DFT results

r2SCAN+rVV10 run on BaLiTe3U (Cmcm) finished: mean Bader charge (Li) = 0.87 e, mean Bader charge (Ba) = 1.43 e, mean Bader charge (U) = 1.69 e, mean Bader charge (Te) = -1.33 e
r2SCAN+U run on orthorhombic perovskite CeLuO3 finished: electron effective mass = 11.00 m_e
r2SCAN+rVV10 run on ordered MnTe0.5Se1.5 (P-3m1) finished: states at Fermi level with spin-orbit coupling = 0.34 per eV per atom
r2SCAN+U run on AsCsCuO4 (C2/m) finished: formation energy = -1.5 eV/atom
DFT (r2SCAN) run on BiPPd6Sr2 (Pmmn) finished: plasma frequency = 3.11 eV, rms Fermi velocity = 5.46 ×10⁵ m/s, resistivity times mean free path = 29.8 ×10⁻¹⁶ Ω m², lowest plasma frequency = 1.63 eV, highest plasma frequency = 3.66 eV, resistivity times mean free path along best axis = 21.5 ×10⁻¹⁶ Ω m²
DFT (r2SCAN) run on Ca4InN2Sn (Amm2) finished: permittivity at 633 nm (ε1) = 8.9, permittivity at 633 nm (ε2) = 6.8
DFT (r2SCAN) run on Pd4AuGaP (P4/mmm) finished: shear modulus = 46.2 GPa, Young's modulus = 127 GPa, Poisson ratio = 0.38, density = 11.3 g/cm³, hydrostatic bulk modulus = 170 GPa, universal anisotropy index = 0.67
r2SCAN+U run on Co2F8Pb (I-42m) finished: nearest neighbours (Co–F) = 1.84 Å, nearest neighbours (Pb–F) = 2.37 Å
r2SCAN+U run on F4FeTl (C2/c) finished: bulk modulus = 37 GPa
DFT (r2SCAN) run on NPdSc3 (Pm-3m) finished: mean Bader basin volume (Sc) = 11.5 Å³, mean Bader basin volume (Pd) = 35.4 Å³, mean Bader basin volume (N) = 13.9 Å³
r2SCAN+rVV10 run on C20H22O6 (C2) finished: gap slope with pressure = -106 meV/GPa, calculated gap slope with log volume = 1.57 eV, calculated least direct gap slope with log volume = 1.25 eV, hydrostatic bulk modulus = 14.9 GPa
r2SCAN+rVV10 run on HfK3La3Te8 (R-3m) finished: electrons per atom (filled shells, K 3p) = 6.0, band centre from the valence band top (filled shells, K 3p) = -13.56 eV, electrons per atom (filled shells, La 5d) = 1.8, electrons per atom (filled shells, La 4f) = 0.2, band centre from the valence band top (filled shells, La 4f) = -0.85 eV, electrons per atom (filled shells, Hf 5d) = 2.6